Ag2IrWO6 (P21/m); r2SCAN; volume: 15.5 Å³/atom